compound; symmetry; theory; calculated maximum gap around the Fermi energy [eV]; calculated HOMO-LUMO gap [eV]
LiCa2NSe; P4/mmm; hybrid DFT (HSE06); 1.825; 1.825